Computed values

When the reaction Ru(EtCp)* + H* → Ru* + EtCpH* on Ru(10-15) (EtCpH: 1-ethylcyclopentadiene) is calculated with rev-vdW-DF2 (remark: the saddle is only one stage's, and another may be higher; DFT didn't follow the whole path), the Ru–C distance in the transition state, breaking bond is 3.12 angstrom, the r(C···H) of the newly forming bond in the transition structure is 1.57 angstrom, the magnitude of the imaginary frequency at the transition state in the rigid-slab approximation is 1137 1/cm, the transition-state net Bader charge of the adsorbate is -0.29 e and the zero-point energy contribution to the forward activation barrier is -0.11 eV.